| crystal | case | theory | remark | a_iso(¹⁴N) [MHz] | ¹⁴N dipolar HFCC A_dip (A∥ = A_iso + 2A_dip) [MHz] | quadrupolar coupling constant CQ for nitrogen-14 [MHz] | local spin population from Voronoi analysis [electrons] |
|---|---|---|---|---|---|---|---|
| β-Si3N4 | Fe dopant on a Si site (Fe_Si), charge +1, spin 5/2, about Cs symmetry, nucleus: N with 2 Si at 1.74 Å and 1 Fe at 1.85 Å, 1.85 Å from the atom with the most spin | PBEsol on HSE06 geometries | a state with opposed spins is lower; not HSE06's ground state; not a gapped ground state in this method | 0.53 | 1.83 | 1.53 | 0.166 |